We ran r²SCAN+rVV10 on ScBi₂Te₄ (scandium bismuth telluride) (R3̄m, rhombohedral) and found that its ρ_calc is 7.186 g/cm³, its ⟨d_NN⟩ is 2.991 Å, its a-axis length is 4.164 Å, its c-axis lattice parameter is 44.93 Å and its average distance from the Te site to its 3 nearest neighbors is 2.983 Å.
We ran DFT (r2SCAN) on AlGa4NAs4 (R3m) and found that its ρ_calc is 5.105 g/cm³, its ⟨d_NN⟩ is 2.293 Å, its a-axis length is 3.843 Å, its c-axis lattice parameter is 47.26 Å and its average distance from the Al site to its 3 nearest neighbors is 2.263 Å.
When AuAlO₂ (gold aluminum oxide) (R3m, rhombohedral) is calculated with DFT-PBEsol, the ρ_calc is 8.499 g/cm³, the ⟨d_NN⟩ is 1.890 Å, the a-axis length is 3.000 Å, the c-axis lattice parameter is 19.25 Å and the average distance from the Au site to its 4 nearest neighbors is 2.397 Å.
When RbRaF₆ (rubidium radium fluoride) (P3, trigonal) is calculated with DFT (r2SCAN), the ρ_calc is 5.027 g/cm³, the ⟨d_NN⟩ is 2.187 Å, the a-axis length is 7.331 Å and the c-axis lattice parameter is 9.059 Å.
We ran DFT-PBEsol on BeCu2SiTeSe3 (P1) and found that its ρ_calc is 5.321 g/cm³, its ⟨d_NN⟩ is 2.309 Å, its a-axis length is 5.522 Å, its lattice parameter b is 5.560 Å, its c-axis lattice parameter is 6.613 Å and its average distance from the Cu site to its 4 nearest neighbors is 2.427 Å.
We ran DFT-PBEsol on intermetallic FePt₂Cd (P4/mmm, tetragonal) and found that its ρ_calc is 15.39 g/cm³, its ⟨d_NN⟩ is 2.667 Å, its a-axis length is 2.831 Å, its c-axis lattice parameter is 7.517 Å and its average distance from the Cd site to its 12 nearest neighbors is 2.867 Å.
When In₅GaAl₂Sb₈ (indium gallium aluminum antimonide) (Cm, monoclinic) (+3% (001) biaxial strain) is calculated with DFT-PBEsol, the ρ_calc is 6.659 g/cm³, the ⟨d_NN⟩ is 2.871 Å, the minimum first-shell distance around Ga is 2.745 Å, the maximum first-shell Ga–neighbour separation r_max is 3.989 Å and the perpendicular strain ε_⊥ along the (001) normal is -2.569 %.
When intermetallic Nb₃Ag (P4/nmm, tetragonal) is calculated with DFT (r2SCAN), the ρ_calc is 8.989 g/cm³, the ⟨d_NN⟩ is 2.817 Å, the a-axis length is 3.339 Å, the c-axis lattice parameter is 12.81 Å and the average distance from the Ag site to its 14 nearest neighbors is 3.035 Å.
We ran DFT (r2SCAN) on Mo₂VSi₂ (molybdenum vanadium silicide) (P4/mbm, tetragonal) and found that its ρ_calc is 7.156 g/cm³, its ⟨d_NN⟩ is 2.471 Å, its a-axis length is 6.456 Å, its c-axis lattice parameter is 3.329 Å and its average distance from the Mo site to its 6 nearest neighbors is 2.530 Å.
When Al₁₃C₂ (aluminum carbide) (R3̄m, rhombohedral) is calculated with DFT (r2SCAN), the ρ_calc is 2.008 g/cm³, the ⟨d_NN⟩ is 2.175 Å, the a-axis length is 7.659 Å, the c-axis lattice parameter is 18.30 Å and the first-shell ⟨d⟩ at the Al site is 2.603 Å.
We ran DFT (r2SCAN) on Zn₃SiGe₂C₃S₃ (P31c, trigonal) and found that its ρ_calc is 4.715 g/cm³, its ⟨d_NN⟩ is 2.057 Å, its a-axis length is 5.842 Å and its c-axis lattice parameter is 11.96 Å.
We ran HSE06+D3 on In2O2ClBr (Pmm2) and found that its ρ_calc is 5.005 g/cm³, its ⟨d_NN⟩ is 2.285 Å, its a-axis length is 3.581 Å, its lattice parameter b is 4.066 Å, its c-axis lattice parameter is 8.590 Å and its first-shell ⟨d⟩ at the In site is 2.254 Å.